DFT results

Compound; Space group; Case; Functional; Surface energy [J/m2]
MnCo2Ga8; Cmmm; (110) surface; r²SCAN; 1.23